First-principles data

Within r2SCAN+rVV10, P-3m1 Nd2O2Se(0001) on top of C2/m BiSe2(10-1) is found to have a work of separation per unit area of 0.61 J/m², a minimum interfacial distance of 2.28 angstrom and an interfacial dipole energy of -0.49 eV. Within r2SCAN+rVV10, Pm-3m ErMg(100) on top of I4mm BaSrTi2O6(110) [perovskite (100)] is found to have a minimum interfacial distance of 2.21 angstrom and an interfacial dipole energy of -0.94 eV. a film of Zn(0001) on pseudobrookite-structured Ta3N5(110) was studied in r2SCAN+rVV10 (remark: this method failed its lab check), where its interface separation energy equals 0.88 J/m² and its work of adhesion (lesser of the work of separation and twice the metal surface energy) equals 0.88 J/m². Fm-3m LaMg3(100) on top of C2/c BiVO4(010) was studied in r2SCAN+rVV10, where its minimum interfacial distance equals 1.94 angstrom and its interfacial dipole energy equals -1.70 eV. P-3m1 La2O3(0001) on Fm-3m Rh(111) was studied in r2SCAN+rVV10 (remark: this method missed its lab check), where its out-of-plane static εr of the film equals 25.1. Within r2SCAN+rVV10, Fm-3m CrN(100) on top of P42/mnm TiO2(100) is found to have a work of separation per unit area of 1.57 J/m², a minimum interfacial distance of 1.92 angstrom and an interfacial dipole energy of -1.31 eV. Within r2SCAN+rVV10 with HSE06 band edges, a film of P63/mmc Ta2GaC(0001) on Immm CsS(011) (remark: this method failed a lab check: a barrier's change between two metals on one substrate) is found to have a Schottky barrier to the conduction band of 2.60 eV and a Schottky barrier to the valence band of 0.11 eV. Within r2SCAN with HSE06 band edges, an Er2Pt/Si(110) Schottky contact (remark: this method failed its lab check; 4f levels left out) is found to have a Schottky barrier to the conduction band of 0.43 eV and a Schottky barrier to the valence band of 0.69 eV.